We ran DFT (PBEsol) on K3LaBr6 [R-3] and found that its single-crystal elastic constant C33 is 15.66 GPa, its single-crystal elastic constant C44 is 5.69 GPa, its ν (Hill average) is 0.341, its longitudinal acoustic velocity (polycrystalline average) is 2.487 km/s, its transverse sound velocity vt of the polycrystalline aggregate is 1.221 km/s and its Debye characteristic temperature from elastic data is 119.6 K.